First-principles data

compound, space group, system, method, remark, result
Ag2TeO2, "P21, #4", -, r2SCAN+rVV10, -, net magnetic moment 0.0 μB/atom
Ca5LaCo6N6, "C222, #21", -, r2SCAN, -, shear modulus 53 GPa; Young's modulus 136 GPa
Co8NiPd, "P4/m, #83", -, r2SCAN, -, volume 11 Å³/atom
Co2Sn2Ge, "Fmmm, #69", -, r2SCAN, -, net magnetic moment 0.0 μB/atom
ZnInGaS4, "I-4, #82", (100) slab, r2SCAN+rVV10, -, surface energy 0.7 J/m2
Pb3TiO4, "Cm, #8", -, r2SCAN+U+rVV10, -, volume 17 Å³/atom
CaMn2GeN4, "I-42m, #121", -, r2SCAN+U, -, density 4.93 g/cm³; energy above competing phases 67 meV/atom
RbK2LiGe2Si2, "Pmmn, #59", (210) slab, r2SCAN, may be polar, surface energy 0.3 J/m2
AlCr2TiN4, "P4/mmm, #123", -, r2SCAN, -, volume 9 Å³/atom
PtVSbS6, P-1, -, r2SCAN+rVV10, -, density 5.06 g/cm³; energy above competing phases 4 meV/atom; cohesive energy 4.18 eV/atom
Y2MgPdO5, P21, -, r2SCAN, -, formation energy -2.9 eV/atom
LaGdO2, "R-3m, #166", -, r2SCAN, -, volume 16 Å³/atom
SnC, R-3m, -, r2SCAN+rVV10, -, formation energy 0.8 eV/atom
TiNi2Si2Bi, "Pmmm, #47", -, r2SCAN, the magnetic order is undecided, largest atomic moment 0.14 μB; magnetisation 0.03 T; size of the spin polarisation at Fermi level 13 %; lead of parallel spins over the best other order 1 meV per magnetic atom
CaPd5C3, "P-1, #2", -, r2SCAN, -, volume 14 Å³/atom
TaMn2Fe6, "I41/amd, #141", (114) slab, r2SCAN, -, surface energy 2.5 J/m2